Formula & System & Functional & Remark & Calculated energy gap of the slab prior to the recoil event [eV] \\
\hline
Si0.5Ge0.5(100)-(2×1) with one H on each dimer atom, then O added at 6.5 per nm² & recoil ejection of SiHO2 from the surface, kick along the outward normal to the group SiHO2 as a whole with ligands that it shared with its neighbours, which has 1 Si-O, 1 O-Ge and 1 O-Si bonds to the surface and whose Si lies 1.21 Å below the highest atom, 1.22 nm² cell at 0 K & r²SCAN & on a coarse k-mesh that may miss the band edges & 1.89 \\